According to HSE06, CuSBr [P-3m1] has a calculated bandgap energy of 0.00 eV.
At the r2SCAN level, Na5Sr3 [P4/mmm] shows a mean atomic volume of 44.9 Å3/atom.
At the r2SCAN level, Na2Ta2SeS3 [P3m1] shows a calculated bandgap energy of 0.73 eV.
According to r2SCAN shifted to the HSE06 gap, BeS [P63mc] has a lowest photon energy with direct absorption coefficient α_dir ≥ 1 μm⁻¹ of 6.11 eV, a calculated absorption edge offset above E_g of 1.96 eV, a lowest photon energy with direct absorption coefficient α_dir ≥ 10 μm⁻¹ of 6.74 eV, a direct absorption coefficient at 589 nm of 0.00 per μm and a theoretical maximum power conversion efficiency of a 0.5 μm thick solar cell from direct absorption of 0.0 %.
At the r2SCAN+rVV10 level, Eu2OI2 [Ibam] shows a d ln μ/d ln V of the magnetic moment μ of 0.01 and a K of 30.2 GPa.
At the HSE06 level, RbBiF4 [Pmmn] shows a calculated direct band gap of 6.63 eV, a bandgap calculated with spin–orbit coupling (SOC) of 5.74 eV and a calculated lowest direct bandgap including spin-orbit interaction of 5.86 eV.
According to r2SCAN+U, CrPO4 [P-1] has an E_above_hull of 73 meV per atom and a density of 3.32 g cm⁻³.
According to r2SCAN+rVV10, K8Bi2Te [Immm] has a 5s orbital population per Te atom (occupied states) of 1.8, a centre of gravity of the occupied Te 5s states with respect to the top of the valence band of -10.43 eV, a 5p orbital population per Te atom (occupied states) of 5.3 and a centre of gravity of the occupied Te 5p states with respect to the top of the valence band of -2.09 eV.
At the HSE06 level, CsNaPtBr6 [P312] shows a calculated direct band gap of 2.93 eV, a bandgap calculated with spin–orbit coupling (SOC) of 2.85 eV and a calculated lowest direct bandgap including spin-orbit interaction of 2.85 eV.
At the r2SCAN level, CoPaNpS4 [P-1] shows a calculated direct band gap of 0.29 eV and a bandgap calculated with spin–orbit coupling (SOC) of 0.23 eV.
According to r2SCAN, CaPt2InSi [P4/nmm] has an Im ε_inter at ħω = 3 eV of 7.0 and an Im ε_inter at ħω = 5 eV of 6.1.
At the r2SCAN level, Mn5Se8 [P-3m1] shows an average Bader volume of Mn of 10.9 Å^3 and an average Bader volume of Se of 28.4 Å^3.
At the r2SCAN level, La2Sc2O5 [Imma] shows a La 5d contribution to N(E_F) in states per eV per La atom of 0.063, a La 4f contribution to N(E_F) in states per eV per La atom of 0.036, a Sc 3d contribution to N(E_F) in states per eV per Sc atom of 0.068 and an O 2p contribution to N(E_F) in states per eV per O atom of 0.007.
At the r2SCAN+rVV10 shifted to the HSE06 gap level, K2PbZn2Se4 [C2/m] shows a n(0) of 2.49, a high-frequency relative permittivity of 6.20, an index of refraction n for 589 nm light of 2.70, a long-wavelength birefringence of 0.073, an optical birefringence at 589 nm of 0.091 and a lowest photon energy with direct absorption coefficient α_dir ≥ 1 μm⁻¹ of 2.74 eV.
At the r2SCAN+rVV10 level, NiMnSe2 [P4/mmm] shows an Im ε_inter at ħω = 0.5 eV of 0.41, an Im ε_inter at ħω = 0.75 eV of 5.1, an Im ε_inter at ħω = 1 eV of 9.7, an Im ε_inter at ħω = 1.25 eV of 8.7, an Im ε_inter at ħω = 1.5 eV of 9.0 and an Im ε_inter at ħω = 2 eV of 16.
According to r2SCAN, Ni15Al4Sn [P4/mmm] has a N(E_F) with SOC of 0.56 per eV per atom.